r2SCAN+rVV10 predicts that H-terminated Ge(110) (one H per top Ge atom) with 0.7 H per nm² replaced by Br (1.36 nm² slab cell) (remark: from a provisional projection) has a mean Br-Ge ICOHP for added Br bonded to 1 Ge of -5.20 eV and an average Br–Ge ICOBI of added Br atoms coordinated to 1 Ge of 0.84.